We ran r²SCAN on an In atom (neighbours O at 2.10, 2.11, 2.14, 2.16, 2.31 and 2.37 Å; nearest metal In at 2.99 Å; 4.02 Å from the defect) at an O vacancy with one H 3.3 Å away (charge 0; as H on metal; the missing O was bonded to 2 In, 1 Ga and 1 Zn; the metals nearest to the vacant site are In at 1.9 Å, In at 2.0 Å, In at 2.6 Å, In at 2.8 Å and Ga at 3.4 Å) in a-In–Ga–Zn–O with cation ratio In:Ga:Zn = 2:3:1 (remark: not checked against measurements; a learned potential made the glass; this method's Ga and In couplings were 30 to 70% too small in two measured radicals; the isotropic part lacks core polarization; this form is never the stable one in HSE06) and found that its isotropic ¹¹⁵In hyperfine coupling is 72.4 MHz, its principal ¹¹⁵In hyperfine value (smallest in size) is 71.6 MHz, its principal ¹¹⁵In hyperfine value (middle in size) is 72.0 MHz and its principal ¹¹⁵In hyperfine value (largest in size) is 73.6 MHz. When an In atom (neighbours O at 2.13, 2.18, 2.18, 2.18, 2.19 and 2.29 Å; nearest metal In at 3.09 Å; 4.64 Å from the defect) at an O vacancy with one H 2.5 Å away (charge 0; as H on metal; the missing O was bonded to 3 In and 1 Zn; the metals nearest to the vacant site are In at 2.0 Å, In at 2.4 Å, In at 2.5 Å, In at 2.5 Å and Zn at 3.7 Å) in non-crystalline In-Zn oxide of metal composition In:Zn = 5:1 is calculated with HSE06 on r2SCAN geometries (remark: not checked against measurements; a learned potential made the glass; it may ionize in a larger cell; this method's Ga and In couplings were 30 to 70% too small in two measured radicals; the isotropic part lacks core polarization; this form is never the stable one in HSE06), the isotropic ¹¹⁵In hyperfine coupling is 67.3 MHz, the principal ¹¹⁵In hyperfine value (smallest in size) is 65.8 MHz, the principal ¹¹⁵In hyperfine value (middle in size) is 66.5 MHz and the principal ¹¹⁵In hyperfine value (largest in size) is 69.5 MHz. We ran HSE06 on r2SCAN geometries on an In atom (neighbours O at 2.10, 2.21, 2.27, 2.27, 2.27 and 2.43 Å; H at 2.31 Å; nearest metal Zn at 3.01 Å; 2.31 Å from the defect) at an O vacancy with one H 4.1 Å away (charge 0; as H on metal; the missing O was bonded to 2 In and 1 Zn; the metals nearest to the vacant site are In at 1.8 Å, In at 1.9 Å, Zn at 2.2 Å, Zn at 2.5 Å and In at 3.5 Å) in InGaZnO4 (amorphous, low density, 5.24 g/cm³) (remark: not checked against measurements; a learned potential made the glass; this method's Ga and In couplings were 30 to 70% too small in two measured radicals; the isotropic part lacks core polarization; this form is never the stable one in HSE06) and found that its isotropic ¹¹⁵In hyperfine coupling is 164 MHz, its principal ¹¹⁵In hyperfine value (smallest in size) is 161 MHz, its principal ¹¹⁵In hyperfine value (middle in size) is 161 MHz and its principal ¹¹⁵In hyperfine value (largest in size) is 171 MHz. When an In atom (neighbours O at 2.01, 2.05, 2.12, 2.14 and 2.35 Å; nearest metal Ga at 2.99 Å; 5.05 Å from the defect) at an O vacancy with one H 3.1 Å away (charge 0; as a hydroxyl; the missing O was bonded to 1 In and 2 Ga; the metals nearest to the vacant site are Ga at 1.5 Å, Ga at 1.5 Å, Ga at 3.0 Å, In at 3.0 Å and In at 3.4 Å) in amorphous In-Ga oxide (In:Ga = 1:5) is calculated with HSE06 on r2SCAN geometries (remark: not checked against measurements; a learned potential made the glass; this method's Ga and In couplings were 30 to 70% too small in two measured radicals; the isotropic part lacks core polarization; this form is never the stable one in HSE06), the isotropic ¹¹⁵In hyperfine coupling is 228 MHz, the principal ¹¹⁵In hyperfine value (smallest in size) is 227 MHz, the principal ¹¹⁵In hyperfine value (middle in size) is 229 MHz and the principal ¹¹⁵In hyperfine value (largest in size) is 229 MHz.